Calculated properties

A neutral Se vacancy defect (site 5 of 5) in Pt2Ta2ZrSe10 (P-3m1) (45-atom cell, from the pure elements) was studied in r2SCAN+D3(BJ), where its formation enthalpy equals 2.1 eV.
Within HSE06, CdAt2 (Fdd2) is found to have an electron effective mass m* of 0.24 m_0.
Within r2SCAN+rVV10, a sheet of Mo3S3SeTe2 (Cm) (2 layers) is found to have a hole effective mass mh* harmonically averaged over directions of 2.474 m_0.
Within r2SCAN, a (010) slab of Ir2LaSrGe4 (Amm2) (8.8 Å film) is found to have a vacuum work function of 3.6 eV.
A P substitutional on Se in W2SeTe3 (P-3m1) (1 in 8) was studied in SOGGA (remark: doubtful: it includes the strain energy of another functional's geometry), where its ΔE_sub equals 1.1 eV.
Within PET-OMat-S (machine-learned potential), Co substituting for Cu in Cu2Al3 (P-3m1) (1 in 12) is found to have a ΔE_sub of -1.5 eV.
A Re substitutional on Tc in TcAg2I6 (R-3) (1 in 4) was studied in PBEsol, where its N(E) within ~0.4 eV of EF equals 0.855 states/eV per atom and its largest atomic spin magnetic moment equals 0.001 Bohr magnetons.
A Gd substitutional on Hf in cotunnite hafnium(IV) oxide (12.5% Gd) was studied in TM (remark: doubtful), where its net μ_spin per cell equals 6.361 Bohr magnetons and its largest atomic spin magnetic moment equals 6.714 Bohr magnetons.
A (001)-oriented film of HgCdTe2 (about 12 Å thick (on the ordered crystal's own axes)) was studied in optB86b-vdW, where its electron affinity equals 4.1 eV.
Within optPBE-vdW, a (100) slab of Cu8Se (I4/mmm) (11.7 Å film) (remark: doubtful: it includes the strain energy of another functional's geometry) is found to have a surface energy of 0.9 J m-2.
Mo6C5 (C2/m) was studied in r2SCAN+rVV10, where its N(E) within ~0.4 eV of EF equals 0.573 states/eV per atom.
Within PBEsol, a (110) slab of Zn4RhZr5 (P4/mmm) (9.4 Å film) is found to have a N(E) within ~0.2 eV of EF of 0.965 states/eV per atom.
A (100) slab of Au2RhY (I-4m2) (8.3 Å film) was studied in LDA, where its N(E) within ~0.2 eV of EF equals 0.365 states/eV per atom.
A (001) slab of Ag2Ca4Sr (P21/m) (8.2 Å film) was studied in r2SCAN+SOC, where its calculated energy gap equals 0.0 eV.
Within r2SCAN, a (100) slab of RhInO3 (Pnma) (5.4 Å film) is found to have a surface energy of 1.7 J m-2.
A Mo substitutional on Cu in delafossite copper indium oxide (1 in 7) was studied in GAM, where its ΔE_sub equals 2.2 eV.
SnGe3C6 (R3m) was studied in r2SCAN+rVV10, where its N(E) within ~0.4 eV of EF equals 0.154 states/eV per atom.
Within r2SCAN, Hg4CdZnSe2Te4 (C2) (remark: doubtful) is found to have a hole effective mass mh* harmonically averaged over directions of 1.243 m_0.
A Se substitutional on Bi in BiCu2O4 (C2/c) (1 in 4) was studied in r2SCAN, where its cell parameter a equals 8.062 angstrom, its b equals 9.794 angstrom, its c lattice constant equals 5.704 angstrom, its average bond length at the dopant site (8 nearest neighbors) equals 2.435 angstrom and its ΔV/V (per-atom volumes) equals 0.356 %.
Within HSE06, a neutral Se vacancy defect (next to 6 Mg) in Pb5Mg2S5Se2 (Cm) (42-atom cell, from the pure elements) (remark: doubtful: it includes the strain energy of another functional's geometry) is found to have a formation enthalpy of 3.1 eV.
Within r2SCAN, a F substitutional on O (2-fold site) in CdSO4 (anhydrous cadmium sulfate) (Cmcm) (1 in 24) is found to have a cell parameter a of 5.412 angstrom, a b of 8.367 angstrom, a c lattice constant of 7.219 angstrom, an avg. dopant–NN distance of 1.603 angstrom and a ΔV/V (per-atom volumes) of 3.596 %.
A (110) slab of AgRh2Si (P4/mmm) (8.1 Å film) was studied in SCAN+rVV10, where its vacuum work function equals 4.9 eV.
Within r2SCAN, a La substitutional on Ba (site 1 of 2) in BaBr2 (barium dibromide) (P31m) (1 in 9) is found to have a cell parameter a of 8.564 angstrom, a c lattice constant of 4.735 angstrom, an average bond length at the dopant site (9 nearest neighbors) of 3.223 angstrom and a ΔV/V (per-atom volumes) of -2.389 %.
A neutral C vacancy in a sheet of Ti2CF2 (45-atom cell, from the pure elements) was studied in LDA (remark: doubtful: it includes the strain energy of another functional's geometry), where its formation enthalpy equals 3.2 eV.